InAlS2 (C2/m) / TPSS / density of states within about 0.2 eV of the Fermi energy: 0.056 states/eV per atom
cubic perovskite CsYbCl3, +1.6% uniaxial strain along [110] / r²SCAN / min. optical phonon freq. at Γ (imag. as negative): 39.74 cm⁻¹